Computed values

[r2SCAN+D3(BJ)+SOC] tetragonal Ta4Pt (space group I4/m, #87): DOS near E_F (about ±0.2 eV) = 0.681 states/eV per atom
[HSE06] (10-11) trigonal RaAs2O6 surface (space group P-31m, #162), 13.9 Å film: nearest-neighbor distance averaged over all atoms = 1.898 Å, extent of the slab's atomic coordinates along the surface normal = 12.57 Å, minimum nearest-neighbour distance = 1.672 Å